Crystal  Space group  Case  Functional  Ionization potential [eV]
Cs2FeF6  P-3m1  (11-20) surface, 6.1 Å film  r2SCAN  5.9